Computed values

- Zn/Ti co-substituted Al0.67Sc0.33N in the layered hexagonal phase, kept flat, with cation-site fractions of 8.33% and 8.33%, respectively, zero external stress, random alloy modelled by one Al24Sc16Ti4Zn4N48 SQS: r2SCAN (remark: not checked against measurements) total energy relative to the wurtzite structure 53.5 meV per formula unit